Simulation summary

r2SCAN run on IrNi₂YB in P4/mmm, no. 123 finished: total magnetic moment per atom = 0.00 μB/atom
r2SCAN+rVV10 run on Au₂PuCsSb₂ in P-3m1, no. 164 finished: total magnetic moment per atom = 0.00 μB/atom
r2SCAN+U run on SrMnF6 in P-31c finished: total magnetic moment per atom = 0.00 μB/atom
r2SCAN run on FeMnLaSi₂ in I-4m2, no. 119 finished: total magnetic moment per atom = 0.00 μB/atom
r2SCAN run on Sn₇Fe₂Ca₆ in C2/m, no. 12 finished: total magnetic moment per atom = 0.00 μB/atom
r2SCAN+U+rVV10 run on C₂H₆MnO₆ in P2₁/c, no. 14 finished: total magnetic moment per atom = 0.00 μB/atom
r2SCAN run on Cs2RhF6 in I4/mmm finished: total magnetic moment per atom = 0.11 μB/atom
r2SCAN run on V14WMo in Cmmm finished: total magnetic moment per atom = 0.00 μB/atom
r2SCAN+U+rVV10 run on VCs₂I₅ in Fmm2, no. 42 finished: total magnetic moment per atom = 0.00 μB/atom
r2SCAN run on YbNb(PO4)2 in C2/m finished: total magnetic moment per atom = 0.08 μB/atom
r2SCAN run on RhNi₄Cr in P-1, no. 2 finished: total magnetic moment per atom = 0.00 μB/atom
r2SCAN run on BiPd₉Mn₂ in P4/mmm, no. 123 finished: total magnetic moment per atom = 0.82 μB/atom
r2SCAN run on Pu₃CrNa₃S₈ in R-3m, no. 166 finished: total magnetic moment per atom = 1.13 μB/atom
r2SCAN run on NiPt3 in I4/mmm finished: total magnetic moment per atom = 0.52 μB/atom
r2SCAN+U run on Pu₃CeTl₄O₁₂ in C2/m, no. 12 finished: total magnetic moment per atom = 0.00 μB/atom
r2SCAN run on Rh₃Fe₂CuS₈ in R3m, no. 160 finished: total magnetic moment per atom = 0.00 μB/atom
r2SCAN run on LaGa4Am3O12 in Pm finished: total magnetic moment per atom = 0.90 μB/atom
r2SCAN run on Sn₂MnSc₆ in P-62m, no. 189 finished: total magnetic moment per atom = 0.03 μB/atom
r2SCAN run on MnNiP2 in Pmc21 finished: total magnetic moment per atom = 0.00 μB/atom
r2SCAN run on ZnV in P2₁/m, no. 11 finished: total magnetic moment per atom = 0.00 μB/atom
r2SCAN run on ReRaO₄ in I4₁/a, no. 88 finished: total magnetic moment per atom = 0.00 μB/atom
r2SCAN run on Ir₆RuMn₂ in P-1, no. 2 finished: total magnetic moment per atom = 0.00 μB/atom
r2SCAN+U run on PuNiCeO₆ in P-31c, no. 163 finished: total magnetic moment per atom = 0.44 μB/atom
r2SCAN run on Sn₂PtLa₆ in P-62m, no. 189 finished: total magnetic moment per atom = 0.00 μB/atom
r2SCAN run on Bi₂ZnTi₈ in C2/m, no. 12 finished: total magnetic moment per atom = 0.00 μB/atom
r2SCAN run on La3UZr2N6 in C2/m finished: total magnetic moment per atom = 0.00 μB/atom
r2SCAN+U+rVV10 run on MnCs₄SbCl₁₂ in P4/mmm, no. 123 finished: total magnetic moment per atom = 0.00 μB/atom
r2SCAN+rVV10 run on Pu₂BiK₃Te₆ in C2/m, no. 12 finished: total magnetic moment per atom = 0.00 μB/atom
r2SCAN run on Ti₂GdNaO₆ in Pmn2₁, no. 31 finished: total magnetic moment per atom = 0.70 μB/atom
r2SCAN run on VLaAs₃ in Pbcm, no. 57 finished: total magnetic moment per atom = 0.00 μB/atom
r2SCAN run on B2 TiCo in Pm-3m finished: total magnetic moment per atom = 0.45 μB/atom
r2SCAN run on Pt₂Ni₅Co₂ in C2/m, no. 12 finished: total magnetic moment per atom = 0.94 μB/atom